unsupported (-111) nanosheet comprising 10 cationic layers of m-ZrO2 (P21/c), clean surface
functional: PBEsol on r2SCAN+rVV10 geometries
remark: not checked against measurements
surface energy γ (mean of both faces): 1.08 J m⁻²
ΔE vs. bulk monoclinic (P21/c): 149.4 meV per cation
size of the vacuum-level shift from one face to the other: 0.00 eV

Pbcn HfO2 (001) slab in vacuum (5 cation layers), indices defined for lattice constants 4.9, 5.7, 5.2 Å, nothing adsorbed
functional: r2SCAN on r2SCAN+rVV10 geometries
remark: not checked against measurements
surface energy γ (mean of both faces): 1.80 J m⁻²
ΔE vs. bulk monoclinic (P21/c): 722.6 meV per cation
E(parent bulk) − E(monoclinic P21/c bulk): 92.7 meV per cation
size of the vacuum-level shift from one face to the other: 0.00 eV

antipolar Pbca Hf0.5Zr0.5O2 (001) slab in vacuum (8 cation layers), hkl relative to a 10.0 Å × 5.2 Å × 5.1 Å cell, alternating Hf and Zr cation planes, unpassivated
functional: LDA on r2SCAN+rVV10 geometries
remark: not checked against measurements
surface energy γ (mean of both faces): 2.02 J m⁻²
ΔE vs. bulk monoclinic (P21/c): 441.4 meV per cation
E(parent bulk) − E(monoclinic P21/c bulk): 27.2 meV per cation
size of the vacuum-level shift from one face to the other: 0.00 eV